Simulation summary

1. TlOCN [Ima2, orthorhombic]: DFT (r2SCAN) theoretical density 5.77 g/cc, decomposition energy (negative if stable) 89 meV atom⁻¹, E_coh 4.85 eV/atom